First-principles data

| Crystal | Space group | Case | Functional | Result |
|---|---|---|---|---|
| Ta2O5 | #65 | (010) surface plane, 13.0 Å film | LAK | IP 5.88 eV |
| Hg8SeSTe6 | #38 | - | Stillinger-Weber (force field) | incompressibility 46 GPa |